Simulation summary

Task: estimate the PBEsol on HSE06 geometries result for substitutional zinc on the silicon site in 3C-carborundum [#216] (3C polytype, charge 0, spin 1, about C3v symmetry, nucleus: Si with 4 C at 1.84 to 1.90 Å, 3.74 Å from the atom with the most spin, mean of 3 alike).
Answer: net spin within the atom's Voronoi cell 0.006 electrons

Task: estimate the PBEsol on HSE06 geometries result for a pair made of substitutional chlorine on the oxygen site and substitutional aluminum on the zirconium site in monoclinic zirconium(IV) oxide (charge -1, spin 1/2, on the O site with 3 Zr at a mean 2.09 Å, about C1 symmetry, nucleus: Zr with 7 O at 2.03 to 2.33 Å, 3.96 Å from the atom with the most spin).
Answer: net spin within the atom's Voronoi cell 0.033 electrons